With DFT-r2SCAN, we obtain for Ca₆PdPt₅ [Cmmm] a cell volume per atom of 20.9 Å³/atom. With DFT-r2SCAN, we obtain for Ca₂Pd₄ZnSb₃ [P-4m2] a cell volume per atom of 21.4 Å³/atom. With DFT-r2SCAN, we obtain for Ti₅Rh₆Zn [Immm] a cell volume per atom of 14.5 Å³/atom. Calculations on ScBr₃ [C2/m] with r2SCAN+rVV10 yield a cell volume per atom of 30.2 Å³/atom. Calculations on La₃Co₄Ge₄ [I-43m] with DFT-r2SCAN yield a cell volume per atom of 18.7 Å³/atom. Calculations on CsYSe₃O₈ [P-1] with DFT-r2SCAN yield a cell volume per atom of 17.3 Å³/atom. Calculations on Sc₆SnSi₂Se₃ [C2/m] with DFT-r2SCAN yield a cell volume per atom of 21.5 Å³/atom. Calculations on C7H6BrCl [Pna21] with r2SCAN+rVV10 yield a cell volume per atom of 12.0 Å³/atom.